First-principles data

GLLB-SC gives triclinic In<sub>4</sub>S<sub>2</sub>Te<sub>3</sub>Se (space group P1) ((010) plane strained biaxially by +2%, remaining dimensions unchanged) a calculated minimum direct band gap of 2.105 eV.